First-principles data

formula  space group  case  method  remark  result
clean TiN(100) surface  -  C atom (bonded to 3 H and C; one of 2 alike) of intact adsorbed acetone, at a coverage of 0.86/nm²  RPBE ΔSCF on r2SCAN+rVV10 geometries  not checked against measurements; the hole is probably overscreened in this small cell  core-level C 1s binding-energy shift (relative to C bonded to 3 H and C in gaseous acetone, after adding the adsorbate-free surface's work function) -3.54 eV
O-precovered Ru(0001) (0.25 ML, hcp sites, 2×2)  -  C atom (in C11H13Hf; bonded to 3 H and Hf) of reacted HfCp2Me2 (split into C11H13Hf (on O) and CH3 (on Ru)), at a coverage of 0.99/nm²  RPBE ΔSCF on r2SCAN+rVV10 geometries  not checked against measurements; other products may be lower  core-level C 1s binding-energy shift (relative to C bonded to 3 H and Hf in gaseous HfCp2Me2, after adding the adsorbate-free surface's work function) -0.69 eV
amorphous SiO2 with 4.1 OH groups/nm²  -  C atom (in C4H11O3Si; bonded to 2 H, O and C; one of 2 alike) of the adsorbed product of the step O-Si(OEt)3* + H2O → O-Si(OH)(OEt)2* + EtOH (earlier: Si(OEt)4 binds at O-H and loses OEt as EtOH), at a coverage of 0.69/nm²  PBEsol ΔSCF on r2SCAN+rVV10 geometries  not checked against measurements; one small patch, and a learned potential made the glass; the surface is metastable, as it has a lower form; the product may have lower forms  core-level C 1s binding-energy shift (relative to C bonded to 2 H, O and C in gaseous Si(OEt)4) 0.10 eV
4H-silicon carbide  -  hydrogen interstitial defect (H(i)), 4H polytype, charge -1, atom: C with 4 Si at 1.86 to 1.90 Å, 2.2 Å from the defect  r2SCAN ΔSCF  such values missed their lab check  C 1s XPS chemical shift vs. the equivalent site in the defect-free crystal -0.61 eV; C 1s binding energy minus its site-averaged value in the defect-free lattice -0.58 eV; initial-state term of ΔE_B(C 1s) (defective minus perfect crystal, same site) -0.58 eV; screening contribution to the C 1s binding-energy shift with respect to the corresponding site in the pristine crystal -0.03 eV
bare Mo(110)  -  C atom (bonded to 2 H, C and Ga, and to Mo of the surface; one of 2 alike) of intact adsorbed GaEt3, coverage 0.89 per nm²  PBEsol ΔSCF on r2SCAN+rVV10 geometries  not checked against measurements; at best metastable, as a reacted form is lower  core-level C 1s binding-energy shift (relative to C bonded to 2 H, C and Ga in gaseous GaEt3, after adding the adsorbate-free surface's work function) -1.03 eV
Si(100)-(2×1), with one H on each dimer atom  -  C atom (in C6H19AlN3; bonded to 3 H and N; C-N 1.45 Å; one of 4 alike) of reacted Al(NMe2)3 (turned into C6H19AlN3 (with H from the slab, on Si)), coverage 0.85 per nm²  HSE06 ΔSCF on r2SCAN+rVV10 geometries  not checked against measurements; other products may be lower  C 1s BE shift referenced to C with 3 H and one N as bonded neighbours in Al(NMe2)3 vapour -0.88 eV
C  Fd-3m  interstitial C next to interstitial H, charge -1, atom: C with 1 H at 1.01 Å and 3 C at 1.31 to 1.44 Å, part of the defect  r2SCAN ΔSCF  such values missed their lab check; it made C-H's shift too negative  binding-energy shift of the C 1s photoemission peak from its position in the defect-free material -3.86 eV
hydroxylated α-Al2O3(0001), with 15.3 bridging OH per nm²  -  C atom (in a molecule with no bond to the surface; bonded to H and 2 C; one of 5 alike) of intact adsorbed aniline, coverage 0.73 per nm²  r2SCAN ΔSCF on r2SCAN+rVV10 geometries  not checked against measurements  core-level C 1s binding-energy shift (relative to C bonded to H and 2 C in gaseous aniline, 1.39 and 1.40 Å from its heavy neighbours) -0.49 eV; initial-state part of the C 1s shift (relative to C bonded to H and 2 C in gaseous aniline, 1.39 and 1.40 Å from its heavy neighbours) 0.31 eV; final-state (screening) part of the C 1s shift (relative to C bonded to H and 2 C in gaseous aniline, 1.39 and 1.40 Å from its heavy neighbours) -0.80 eV
bare NiAl(110)  -  C atom (bonded to H, N and 2 C; one of 2 alike) of intact adsorbed SiH3(NiPr2), coverage 1.08 per nm²  RPBE ΔSCF on r2SCAN+rVV10 geometries  not checked against measurements; partly dissociated, with a bond stretched by over 18%; the hole is probably overscreened in this small cell  core-level C 1s binding-energy shift (relative to C bonded to H, N and 2 C in gaseous SiH3(NiPr2), after adding the adsorbate-free surface's work function) -0.99 eV
clean RuAl(110) surface  -  C atom (in C4F3; bonded to 2 C, and to Ru of the surface) of reacted hexafluorobutadiene (split into 3 × F (on Al and Ru) and C4F3 (on Al and Ru)), at a coverage of 1.00/nm²  PBEsol ΔSCF on r2SCAN+rVV10 geometries  not checked against measurements; other products may be lower  core-level C 1s binding-energy shift (relative to C bonded to 2 C and F in gaseous C4F6, after adding the adsorbate-free surface's work function) -4.86 eV
hydroxylated (-111) surface of monoclinic HfO2 with 2.3 terminal and 2.3 bridging OH groups per nm²  -  C atom (bonded to 3 H and C; one of 3 alike) of intact adsorbed tBuCOOH, at a coverage of 0.76/nm²  PBEsol ΔSCF on r2SCAN+rVV10 geometries  not checked against measurements; at best metastable, as a reacted form is lower  core-level C 1s binding-energy shift (relative to C bonded to 3 H and C in gaseous tBuCOOH) -0.82 eV
SiO2 on 4H-SiC(0001) and (000-1) (model 2)  -  C atom (bonded to 1 H at 1.09 Å and 3 Si at 1.86 to 1.87 Å; 0.8 Å into the 4H-SiC from the interface at the C face (000-1) of 4H-SiC) in a stack  HSE06 ΔSCF  atoms' shifts narrowly missed their lab check; one small model of the interface  carbon 1s binding energy minus its average over the interior of the 4H-SiC 0.24 eV
clean Ir(111)  -  C atom (bonded to F, and to 3 Ir of the surface) of intact adsorbed CF, at a coverage of 0.98/nm²  r2SCAN ΔSCF on r2SCAN+rVV10 geometries  not checked against measurements  XPS chemical shift of C 1s vs. C bonded to 4 H in CH4(g) (adsorbate-free surface work function added) 0.38 eV; initial-state C 1s CLS vs C bonded to 4 H in CH4(g), after adding Φ of the adsorbate-free surface 5.29 eV; screening contribution to the C 1s binding energy shift with respect to C bound to 4 H in gaseous CH4, with the work function of the adsorbate-free surface added -4.91 eV
CoSi2(111) without adsorbates, its outer trilayer consisting of one Co plane between two Si planes  -  C atom (bonded to 3 H and O) of intact adsorbed MeOH, at a coverage of 0.91/nm²  r2SCAN ΔSCF on r2SCAN+rVV10 geometries  not checked against measurements  core-level C 1s binding-energy shift (relative to C bonded to 3 H and O in gaseous MeOH, after adding the adsorbate-free surface's work function) -0.46 eV; initial-state part of the C 1s shift (relative to C bonded to 3 H and O in gaseous MeOH, after adding the adsorbate-free surface's work function) 2.22 eV; final-state (screening) part of the C 1s shift (relative to C bonded to 3 H and O in gaseous MeOH, after adding the adsorbate-free surface's work function) -2.68 eV
amorphous InGaZnO4 with 6.9 OH groups/nm²  -  C atom (bonded to 3 H and Al; C-Al 2.00 Å; one of 2 alike) of intact adsorbed AlMe3, at a coverage of 0.86/nm²  r2SCAN ΔSCF on r2SCAN+rVV10 geometries  not checked against measurements; one small patch, and a learned potential made the glass; the surface is metastable, as it has a lower form; at best metastable, as a reacted form is lower  shift in C 1s binding energy from that of C bonded to 3 H and Al in gaseous trimethylaluminum (TMA) -1.59 eV; ΔBE_initial(C 1s) vs. C bonded to 3 H and Al in AlMe3(g) -0.50 eV; final-state (screening) part of the C 1s shift (relative to C bonded to 3 H and Al in gaseous AlMe3) -1.09 eV
clean W(110)  -  C atom (bonded to 3 H and C; one of 3 alike) of intact adsorbed (2,4-dimethylpentadienyl)(ethylcyclopentadienyl)ruthenium, at a coverage of 0.88/nm²  RPBE ΔSCF on r2SCAN+rVV10 geometries  not checked against measurements; partly dissociated, with a bond stretched by over 18%  core-level C 1s binding-energy shift (relative to C bonded to 3 H and C in gaseous Ru(EtCp)(dmpd), 1.50 Å from its heavy neighbour, after adding the adsorbate-free surface's work function) -0.48 eV